DFT results

Compound & Space group & Theory & Enthalpy of formation [eV per atom] \\
\hline
HgPb3S5Sn & R3m & HSE & -0.39 \\